Compound; Space group; Case; Theory; Result
Ru3Mo2; R-3m; (10-10) plane strained biaxially by +2%, remaining dimensions unchanged; SevenNet-0 (machine-learned potential); "ΔE vs. the undeformed cell 20.65 meV/atom; direction-averaged in-plane stress σ_ip (positive for tension) 10.58 GPa"
ordered Cs0.5Rb0.5Br; P-3m1; -; PBEsol; ΔH_f -1.85 eV per atom